Simulation summary

When the reaction H2* → 2 H* on Ni-terminated δ-Ni2Si(100) (axes b < a < c) precovered with 13.4 Si per nm² (1.05 nm² cell) is calculated with rev-vdW-DF2, the d(H–H) at the saddle point for the bond being cleaved is 1.00 Å, the ν‡ (magnitude of the imaginary frequency, fixed slab) is 726 1/cm, the net Bader charge of the adsorbate at the transition state is -0.36 e and the zero-point vibrational energy correction to the forward reaction barrier is -0.05 eV. We ran BEEF-vdW on rev-vdW-DF2 geometries on an ordered monolayer of the thiol C11H25NS (R-SH → RS* + H*, R = 11-aminoundecyl, H* on a surface anion) on bare (10$\bar{1}$0)-oriented AlN surface (4.32 molecules per nm², 2 per cell) (remark: not checked against measurements) and found that its reaction energy per molecule relative to the uncoated surface and gas-phase molecules (negative = favorable) is -3.52 eV. We ran r²SCAN on yttrium–silicon co-doped tetragonal ZrO$_{2}$ (P42/nmc), on 12.5% and 6.25% of cation sites respectively, with 3.12% of O sites vacant as compensation (stress-free, one quasi-random Zr26Y4Si2O62 cell) (remark: not checked against measurements; the tetragonal cell is distorted, and is tetragonal only on average; the atoms moved further after the cell was relaxed, which leaves some stress) and found that its tr(ε$_{∞}$)/3 is 4.75. When the ($\mathrm{La_{Hf}}$–$\mathrm{H_{i}}$) defect complex in hafnon (HfSiO$_{4}$) (charge +1, spin 1/2, about C1 symmetry, nucleus: Si with 4 O at 1.60 to 1.65 Å, 1.65 Å from the atom with the most spin) is calculated with r2SCAN on HSE06 geometries (remark: the defect's images may have set the spin's place; the isotropic part lacks core polarization), the A$_{iso}$(²⁹Si) is 23.8 MHz and the anisotropic HF interaction constant b for ²⁹Si (defined by A∥ = a + 2b) is -0.74 MHz. We ran r²SCAN on amorphous ZrB$_{2}$ with one added Ga atom (relaxed from the largest voids, mean over sites) (remark: a learned potential made the glass) and found that its net Bader charge on Ga at the saddle point of the lowest-barrier jump is -0.17 e, its V$_{Bader}$(Ga) at the lowest-barrier saddle point is 15.6 Å³, its magnetic moment of Ga at the saddle point of the lowest-barrier hop is 0 Bohr magnetons and its minimum Ga–neighbour separation at the saddle point of the most facile hop is 2.03 Å. When an In atom (with a share of the trapped electrons; neighbours O at 2.01, 2.15, 2.17 and 2.36 Å; nearest metal Ga at 2.63 Å; 1.63 Å from the defect) at an O vacancy with one H 4.0 Å away (charge -1; as H on metal; the missing O was bonded to 2 In and 2 Zn; the metals nearest to the vacant site are Ga at 1.6 Å, In at 1.6 Å, Zn at 2.1 Å, Ga at 3.2 Å and Zn at 3.4 Å) in In-Ga-Zn oxide (amorphous, 3:1:1 metal atomic ratio) is calculated with r²SCAN (remark: such values missed their lab check, which had only other elements; a learned potential made the glass; it may ionize in a larger cell; metals trap two of the electrons, and in HSE06 such forms are almost never as stable as charge +1), the ¹¹⁵In quadrupole coupling C_Q (eQV_zz/h) is 201 MHz and the asymmetry parameter of the nuclear quadrupole interaction is 0.56. When the ($\mathrm{Al_{Si}}$–$\mathrm{Al_{Si}}$) defect complex in 4H-SiC (4H polytype, charge 0, spin 1, on the quasi-cubic site of Si and the quasi-cubic site of Si, about Cs symmetry, nucleus: C with 2 Si at 1.83 to 1.84 Å and 2 Al at 1.98 to 1.99 Å, with the most spin) is calculated with r2SCAN on HSE06 geometries (remark: the ground state is unsure; probably depends on the cell's size), the Voronoi spin population of the atom is 0.282 electrons. When the band of the torsion of CH3 bonded to C (mixed with the rock of CH3 bonded to C; skeletal bend at Ru bonded to six C and N; one mode per cell) at the reacting site after the step Ru(dmbd)(CO)3 → Ru(dmbd)(CO)2* + CO (dmbd = 2,3-dimethylbutadiene) on β-Si$_{3}$N$_{4}$(0001) with surface densities of 6.0 nm⁻² for NH$_{2}$ and 6.0 nm⁻² for NH (1.5 nm² cell) is calculated with rev-vdW-DF2 (remark: such values missed their lab check in r2SCAN+rVV10; the product may have lower forms), the band position (harmonic approximation) is 317 1/cm. When interstitial H near the interface of ZrO2/SiO2 on Si(001) (0.4 Å into the amorphous ZrO2 from interface 2, the first interface of SiO2 with ZrO2, bonded to 1 O at charge +1, bonded to 2 Zr at charge -1) is calculated with HISS (remark: one site in one model; includes a wider rearrangement of the stack; its depth differs with its charge; the same calculation in HSE06 missed its lab check), the Fermi energy relative to the Si VBM at which charge states +1 and -1 are equally stable is 0.85 eV. When Ni(cyclo[C(CHCH3)CHCHCHCH]) adsorbed on Ni/Si-terminated NiSi(010) (axes b < a < c) is calculated with r2SCAN+rVV10//rev-vdW-DF2 (remark: the same calculation in rev-vdW-DF2 missed its lab check; a bond is so stretched that an adsorbate may be little more than its pieces), the formation energy referenced to solid Ni and gas-phase CH$_{4}$ and H$_{2}$ is 5.60 eV. We ran HSE06 on $\mathrm{La_{Hf}}$ in monoclinic HfO$_{2}$ (P2$_{1}$/c) (charge +2, spin 3/2, about C1 symmetry, nucleus: Hf with 7 O at 2.05 to 2.18 Å, 7.86 Å from the atom with the most spin) (remark: a lower, rearranged state exists) and found that its Voronoi spin population of the atom is -0.024 electrons, its s-orbital spin population in the atom's PAW sphere is -0.001 electrons, its l = 1 component of the spin population in the atom's PAW sphere is -0.001 electrons and its d-orbital spin population in the atom's PAW sphere is -0.024 electrons. When a Zn atom (neighbours O at 1.97, 2.01 and 2.03 Å; H at 1.67 Å; nearest metal Zn at 2.67 Å; 1.67 Å from the defect) at an O vacancy holding one H (charge +1; as H on metal; the missing O was bonded to 4 Zn; nearest metals Zn at 1.9 Å, Zn at 2.0 Å, Zn at 2.2 Å, Zn at 2.3 Å and Zn at 2.7 Å) in amorphous In-Zn-O with In:Zn = 1:5 is calculated with HSE06 on r2SCAN geometries (remark: such values missed their lab check; a learned potential made the glass), the C_Q (e²qQ/h) of ⁶⁷Zn is 11.3 MHz and the asymmetry parameter of the nuclear quadrupole interaction is 0.51. When the reaction Ge(HCOO)2* + HCOOH(g) → Ge(HCOO)3* + H* (on O) at a top Ge atom (originally bonded to 5 O) on bare r-GeO$_{2}$(110) (r = rutile) (1.43 nm² cell) is calculated with RPBE//r2SCAN+rVV10 (remark: not checked against measurements; a state may be metastable; sensitive to the slab's thickness), the ΔE$_{uptake}$ of the ligand is -0.12 eV. We ran harmonic transition-state theory on optB88-vdW//rev-vdW-DF2 on the reaction Rh(CH2CHCHCH2)(Cp)* → Rh(cyclo[CCHCHCHCH])(CH2CHCHCH2)* + H* on Rh(111) precovered with 5.7 NH per nm² (1.57 nm² cell) (remark: the same calculation in rev-vdW-DF2 missed its lab check on clean surfaces' barriers; an adsorbate's ring lies on the surface, and has nearly left its metal; an adsorbed state may be short-lived; may be too fast, as any rise to the separated fragments isn't counted) and found that its log10 k$_{fwd}$ (s⁻¹) at 200 °C is 8.5, its log10 k$_{fwd}$ (s⁻¹) at 300 °C is 9.3 and its log10 k$_{fwd}$ (s⁻¹) at 400 °C is 9.9. We ran ωB97M-V//r2SCAN+rVV10 on the reaction Cu(C2H5)* → Cu vacancy + Cu(C2H5)(g) at a top Cu atom (originally bonded to 3 Cl) on CuCl (110) (1.60 nm² cell) (remark: not checked against measurements; the whole slab distorted, so it may not be the real surface) and found that its E$_{des}$(etch product) is 2.32 eV. We ran r²SCAN on an O atom (bonded to 3 In; 2.96 Å from the defect) at two interstitial H from a split H2 (charge 0; as one H on metal and a hydroxyl; the metals nearest to either H are In at 1.9 Å, In at 2.0 Å, In at 2.5 Å, In at 2.6 Å and In at 2.7 Å) in In-Ga-Zn oxide (amorphous, 10:1:1 metal atomic ratio) (remark: such values missed their lab check; a learned potential made the glass) and found that its ¹⁷O quadrupole coupling constant (C_Q) is 3.64 MHz and its asymmetry parameter of the nuclear quadrupole interaction is 0.57. When $\mathrm{Gd_{Bi}}$ in alpha-Bi$_{2}$Se$_{3}$ (with the pure elements as reservoirs) is calculated with HSE06 (remark: the guest's 4f shell is frozen; not checked against measurements), the defect formation energy E^f for a mid-gap Fermi level is -4.26 eV, the stable charge state q at midgap E$_{F}$ is 0.00 e and the E$_{f}$(q = 0, E$_{F}$ = E$_{VBM}$) is -4.26 eV. When an O atom (bonded to 3 Ga at 1.88 to 1.89 Å) (the higher in coupling of 2 such) in amorphous Ga-Zn-O with Ga:Zn = 5:1 (defect-free, quenched sample 6) is calculated with HSE06 on r2SCAN geometries (remark: such values missed their lab check; a learned potential made the glass), the ¹⁷O quadrupole coupling constant (C_Q) is 6.01 MHz. We ran PBEsol on r2SCAN+rVV10 geometries on a ferroelectric Pca2_1 Hf$_{0.5}$Zr$_{0.5}$O$_{2}$(001) film sandwiched between W(110) electrodes under short-circuit conditions (8 cation planes thick, ordered alloy, bcc W strained to fit the film, abrupt single-domain model, polarization counted from cubic fluorite, with W in place of all the outermost cations and 1 O added for each outermost cation at its top interface, polarized toward the top interface) (remark: not checked against measurements) and found that its out-of-plane electric field E$_{film}$ (negative if opposed to the polarization P) is 0.0 MV/cm. We ran PBEsol ΔSCF on HSE06 geometries on an O atom (bonded to 2 Si at 1.62 to 1.64 Å with an angle of 128°; 4.0 Å from the defect's centre; 1.4 Å into the amorphous SiO2 from the interface at the N face (000-1) of GaN) at an O vacancy (charge +2; 1.3 Å into the amorphous SiO2 from the interface at the N face (000-1) of GaN) in a stack of SiO2 on the polar faces of GaN (remark: atoms' shifts narrowly missed their lab check; one small model of the interface; includes a wider rearrangement of the stack) and found that its O 1s core-level shift relative to the same atom in the defect-free structure is 1.19 eV, its O 1s chemical shift due to initial-state effects, relative to the same atom in the defect-free system is 1.41 eV and its ΔE$_{B}$^final(O 1s), screening term only, vs. the same atom without the defect is -0.22 eV. We ran ωB97M-V/SMD//B3LYP-D4 on the aqueous oxidation of the Ge-Ge bond of GeH3-GeH3 (a cluster model of germanium) by H2O2 with HF (3 further explicit waters, etchant at 1 mol/L, its parts already together, one-step oxidation) (remark: this method missed its lab check; B3LYP-D4 and ωB97M-V disagree, so the saddle may be misplaced; probably too high, as this functional overestimates saddles with a long O-O bond; ωB97M-V's barriers for Ge and SiGe are far above those from measured etch rates) and found that its largest free energy barrier at 25 °C measured from the reactants or any preceding minimum is 170.3 kJ/mol and its base-10 logarithm of the per-bond Eyring rate in s⁻¹ at 25 °C and a pre-associated etchant concentration of 1 mol L⁻¹ is -17.0. We ran rev-vdW-DF2//r2SCAN+rVV10 on the ligand transfer F* + GaCl3 → Cl* + GaFCl2, which hands Cl to a top Al atom (originally bonded to 2 O and 2 F) on amorphous Al2O3 with 7.2 F per nm² (1.11 nm² cell) (remark: r2SCAN+rVV10 missed its lab check on barriers; a higher saddle may lie on the way; a lower path may exist; one patch of a glass that a learned potential made; the surface is metastable, as it has a lower form) and found that its ΔE‡ relative to the adsorbed state is 0.99 eV, its transition-state energy vs. reactants at infinite separation is -0.22 eV, its energy barrier of the back reaction from the adsorbed products is 0.00 eV and its effective barrier including desorption, defined as the largest rise from any state to a later state is 1.80 eV. We ran r²SCAN on Zn on Hf's site near the interface of amorphous HfO2 on amorphous InGaZn4O7 (2.5 Å into the amorphous HfO2 from interface 1, at a site bonded to 7 O) (remark: one site in one model; involves a charge at which the stack's own anions bond to each other; not converged with the cell's size; the same calculation in HSE06 missed its lab check) and found that its effective electron correlation energy, U_eff, of the defect in charge state +1 is -0.77 eV. When vacancy-mediated migration of Cr in cubic AlRh (Pm$\bar{3}$m) (on Rh's site, paired with a vacancy of Rh, rich limits set by the pure elements or spontaneous vacancies, ignoring other compounds) is calculated with PBEsol on r2SCAN geometries (remark: the same calculation in r2SCAN missed its lab check; an upper bound; diffusion in real samples may be far faster), the diffusion activation energy at the equilibrium vacancy concentration under Rh-rich conditions is 5.42 eV and the diffusion activation energy at the equilibrium vacancy concentration under Al-rich conditions is 3.48 eV.